DFT results

Compound, Symmetry, System, Theory, Remark, Result
gas-phase dissociative electron attachment e⁻ + InMe2(PH3) → InMe(PH3)⁻ + CH3, -, -, r²SCAN-D4//ωB97X-D3(BJ), not checked against measurements, "E_th (thermochemical, 0 K) 0.91 eV"
platinum silicide PtSi, Pnma, "free-standing 0.84 nm thick (100) film, slab of 12 atomic layers cleaved to leave Si 0.96 Å above the underlying Pt plane on each face", RPBE on rescaled r²SCAN geometries, not checked against measurements, per-atom excess energy E_exc vs. bulk (0 K) 0.291 eV atom⁻¹; (E − E_bulk)/A at 0 K (A the nominal surface area) 1.27 J/m²
"Al-doped 4H-SiC (P6₃mc, 0.781% of Si sites substituted, 3.8×10²⁰ cm⁻³)", -, "ordered array of neutral impurities on hexagonal (h) sites, 4 nearest-neighbor C, pure host's r2SCAN lattice, local symmetry 3m, spin-orbit coupling neglected", TASK on r²SCAN geometries, "the same calculation in HSE06 missed its lab check; another form is close in energy, and other methods may prefer it", "conductivity effective mass of the undoped host with the same number of holes in the rigid-band model 1.13 mₑ; unscreened plasma frequency ħω_p (rigid-band model of the undoped host, same hole density) 0.678 eV"
the gas-phase ligand exchange ReF6 + Al(CH3)3 → Re(CH3)F5 + Al(CH3)2F, -, -, ωB97X-D3(BJ), -, S(products) − S(reactants) at 298 K and 1 bar 21.2 J/(mol K); ΔZPE_rxn 6.8 kJ mol⁻¹